GaN, substitutional Ni on the Ga site, charge -1, spin 1, about C1 symmetry, nucleus: Ga with 4 N at 1.90 to 1.96 Å, 3.17 Å from the atom with the most spin
functional: PBEsol on HSE06 geometries
remark: the isotropic part lacks core polarization
⁶⁹Ga isotropic hyperfine coupling: 14.7 MHz
Ga-69 dipolar hyperfine constant A_dip (A∥ = A_iso + 2A_dip): 1.20 MHz